{"formula": "reaction IrCp(CO)2* + O* → Ir(cyclo[CCHCHCHCH])(CO)2* + OH* on Ir(111)", "xc": "r2SCAN+rVV10//rev-vdW-DF2", "remark": "the same calculation in rev-vdW-DF2 missed its lab check", "activation barrier from reactants adsorbed at infinite separation [eV]": 1.42}
{"formula": "RuCl2(CO)3* + Al* → RuCl(CO)3* + AlCl* on Ru(0001)", "xc": "RPBE//rev-vdW-DF2", "activation barrier from reactants adsorbed at infinite separation [eV]": 0.24}
{"formula": "CH2CH(C)O* + O* → CHCH(C)O* + OH* on Rh(211)", "xc": "r2SCAN+rVV10//rev-vdW-DF2", "remark": "the same calculation in rev-vdW-DF2 missed its lab check; the slab's lower magnetic state isn't used", "activation barrier from reactants adsorbed at infinite separation [eV]": 1.60}
{"formula": "the reaction HI* + Br* → HBr* + I* on Mo(110) precovered with 6.2 Br per nm²", "case": "1.12 nm² cell", "xc": "rev-vdW-DF2", "remark": "this method missed its lab check on clean surfaces' barriers; the layer rearranges into a higher form than its reference, and a lower one may exist; the path may rise further; only an estimate, as no saddle converged", "activation barrier from reactants adsorbed at infinite separation [eV]": 1.01, "Ea of the reverse step, with the products adsorbed apart as the reference [eV]": 1.00}
{"formula": "the reaction Mo(OH)Cl4* + H* → MoCl4* + H2O* on Si-terminated tetragonal MoSi2(112)", "xc": "optB88-vdW//rev-vdW-DF2", "remark": "the same calculation in rev-vdW-DF2 missed its lab check; the surface itself rearranges; the saddle is only one stage's, and another may be higher; DFT didn't follow the whole path", "activation barrier from reactants adsorbed at infinite separation [eV]": 1.64}
{"formula": "CH3N(CH2)CH2C(CH2)O* + O* → CH2N(CH2)CH2C(CH2)O* + OH* on Cu(111)", "xc": "RPBE//rev-vdW-DF2", "activation barrier from reactants adsorbed at infinite separation [eV]": 0.42}
{"formula": "reaction NiCp2* + O* → Ni(cyclo[CCHCHCHCH])(Cp)* + OH* on Ni(111)", "xc": "rev-vdW-DF2", "remark": "this method missed its lab check", "activation barrier from reactants adsorbed at infinite separation [eV]": 1.12}
{"formula": "reaction Ni(tmeda)Cl2* + Al* → Ni(tmeda)Cl* + AlCl* on Al/Ni-terminated NiAl(110)", "case": "tmeda: tetramethylethylenediamine", "xc": "optB88-vdW//rev-vdW-DF2", "remark": "the same calculation in rev-vdW-DF2 missed its lab check", "activation barrier from reactants adsorbed at infinite separation [eV]": 0.10}